Computed values

Q: What does r²SCAN+rVV10 give for Li2CuAs in F-43m, No. 216?
A: The magnetic moment is 0.00 Bohr magnetons per atom.

Q: What does r²SCAN give for InAlO3 in Pnma, No. 62?
A: The magnetic moment is 0.00 Bohr magnetons per atom.